Q: What does HSE06 on r2SCAN geometries give for an In atom (bonded to 6 O; 3.90 Å from the defect) at an O vacancy holding one H (charge -1; as H on metal; the missing O was bonded to 1 In, 1 Ga and 2 Zn; nearest metals Zn at 1.7 Å, Zn at 1.8 Å, Ga at 1.8 Å, In at 2.6 Å and Zn at 3.3 Å) in a-InGaZnO$_{4}$ model prepared by cooling at 270 K/ps (remark: such values missed their lab check, which had only other elements; a learned potential made the glass; it may ionize in a larger cell; metals trap two of the electrons, and in HSE06 such forms are almost never as stable as charge +1)?
A: The C_Q (e²qQ/h) of ¹¹⁵In is -156 MHz.

Task: estimate the HSE06 on r2SCAN geometries result for an In atom (bonded to 5 O at 2.08 to 2.24 Å) (the lower in coupling of 2 such) in In$_{2}$O$_{3}$ (amorphous) (defect-free quenched configuration #3) (remark: such values missed their lab check, which had only other elements; a learned potential made the glass).
Answer: C_Q (e²qQ/h) of ¹¹⁵In 103 MHz

Task: estimate the HSE06 on r2SCAN geometries result for an In atom (bonded to 5 O at 2.09 to 2.17 Å) in amorphous indium gallium oxide with an atomic In:Ga ratio of 1:2 (defect-free quenched configuration #2) (remark: such values missed their lab check, which had only other elements; a learned potential made the glass).
Answer: C_Q (e²qQ/h) of ¹¹⁵In 129 MHz

Task: estimate the LAK on r2SCAN geometries result for an In atom (bonded to 7 O; 2.99 Å from the defect) at an O vacancy holding two H (charge +2; as one H on metal and a hydroxyl; the missing O was bonded to 3 In and 1 Zn; nearest metals Zn at 1.8 Å, In at 2.1 Å, In at 2.4 Å, In at 2.4 Å and Ga at 3.8 Å) in amorphous indium gallium zinc oxide with an atomic ratio of In:Ga:Zn = 2:1:1 (remark: such values missed their lab check, which had only other elements; a learned potential made the glass; the sign means little, as η is near 1).
Answer: C_Q (e²qQ/h) of ¹¹⁵In 157 MHz

Q: What does HSE06 on r2SCAN geometries give for an In atom (bonded to 6 O; 2.72 Å from the defect) at interstitial H (charge +1; as a hydroxyl; nearest metals In at 2.5 Å, In at 2.7 Å, In at 2.7 Å, Ga at 2.8 Å and Ga at 2.9 Å) in amorphous indium gallium oxide with an atomic In:Ga ratio of 3:1 (remark: such values missed their lab check, which had only other elements; a learned potential made the glass; includes a lasting rearrangement of the glass)?
A: The C_Q (e²qQ/h) of ¹¹⁵In is 139 MHz.

Task: estimate the r2SCAN result for an In atom (bonded to 5 O at 2.04 to 2.16 Å) (the higher in coupling of 2 such) in amorphous indium gallium oxide with an atomic In:Ga ratio of 1:1 (defect-free quenched configuration #4) (remark: such values missed their lab check, which had only other elements; a learned potential made the glass).
Answer: C_Q (e²qQ/h) of ¹¹⁵In 182 MHz and quadrupole asymmetry parameter η 0.33

Q: What does LAK on r2SCAN geometries give for an In atom (bonded to 6 O; to 5 O without the defect; 2.18 Å from the defect) at an O vacancy (charge +2; the missing O was bonded to 4 In; nearest metals In at 2.2 Å, In at 2.2 Å, In at 2.7 Å, In at 3.4 Å and In at 3.7 Å) in amorphous indium gallium zinc oxide with an atomic ratio of In:Ga:Zn = 4:1:1 (remark: such values missed their lab check, which had only other elements; a learned potential made the glass; includes a lasting rearrangement of the glass)?
A: The C_Q (e²qQ/h) of ¹¹⁵In is 255 MHz.